Calculated properties

When a (100)-oriented CGe9 surface (Imm2) (t_film = 7.7 Å) is calculated with PBEsol, the work function Φ is 4.52 eV.

When a neutral Ba vacancy (14-fold site) in Ba5Ge2Bi (I4/mcm) (32-atom cell) is calculated with r2SCAN, the DOS near EF (about ±0.4 eV) is 0.444 states/eV per atom.

We ran MACE-MPA-0 (machine-learned potential) on a neutral Ba vacancy defect (Vac_Ba) in AsBaNb (P4/nmm) (24-atom cell, chemical potentials of the pure elements) and found that its formation enthalpy is 1.54 eV.

We ran vdW-DF-cx on a Ge dopant on a Ga site (Ge_Ga) in Ba2GaSn6 (Fm-3m) (substituted fraction x = 1/4) and found that its DOS near EF (about ±0.4 eV) is 0.515 states/eV per atom.

When the (010) surface of LiAg3Ru2O6 (C2/m) (4.4 Å film) is calculated with HSE06 (remark: doubtful: it includes the strain energy of another functional's geometry), the surface energy per unit area is 1.30 J/m^2.

When Al2AsGa6P4Sb3 (Cm) is calculated with HSE06, the calculated E_gap is 0.92 eV.

When a neutral As vacancy defect (Vac_As) (site 2 of 4) in As7GaIn6 (I-4m2) (28-atom cell, chemical potentials of the pure elements) is calculated with SOGGA (remark: doubtful: it includes the strain energy of another functional's geometry), the formation enthalpy is 2.40 eV.

We ran r2SCAN on an Ag dopant on a Pd site (Ag_Pd) in AuPd2Zr (I4/mmm) (substituted fraction x = 1/16) and found that its DOS near EF (about ±0.4 eV) is 0.342 states/eV per atom.

We ran PBEsol+SOC on a (100)-oriented BNU surface (Cmcm) (t_film = 5.3 Å) and found that its work function Φ is 3.48 eV.

We ran PBEsol on Al2Ga2Ir3PtZr4 (Imm2) and found that its DOS near EF (about ±0.4 eV) is 0.604 states/eV per atom.

When the (110) surface of Fe2Ni3Cu (P4/mmm) (10.5 Å film) is calculated with r²SCAN+rVV10, the DOS near EF (about ±0.2 eV) is 0.734 states/eV per atom, the spin polarization near EF is -60.02 % and the maximum atom-resolved spin moment is 3.277 μB.

When HgSeTe2Zn2 (Pm) is calculated with GAM, the calculated E_LUMO − E_HOMO is 0.034 eV.

We ran PBEsol on a Ga dopant on a Ge site (Ga_Ge) in Ge3Hf3Ti2 (P63/mcm) (substituted fraction x = 1/12) and found that its energy of substitution is 0.65 eV.

When a Pt dopant on a Fe site (Pt_Fe) (site 1 of 3) in CoFe7 (I4/mmm) (substituted fraction x = 1/28) is calculated with SevenNet-l3i5 (machine-learned potential), the energy of substitution is -0.38 eV.

When ordered Mg0.5Zn2.5Hf2 (P4/mmm) is calculated with PBEsol, the elastic constant C33 is 126.9 GPa, the elastic constant C44 is 69.66 GPa, the Hill-averaged Poisson ratio is 0.329, the longitudinal sound velocity vl (polycrystalline) is 3.956 km/s, the transverse sound velocity vt of the polycrystalline aggregate is 1.998 km/s and the elastic-constant Debye temperature TD is 258.1 K.

We ran MACE-MPA-0 (machine-learned potential) on a Fe dopant on a Ni site (Fe_Ni) in NiPt7 (Fm-3m) (substituted fraction x = 1/4) and found that its energy of substitution is -0.73 eV.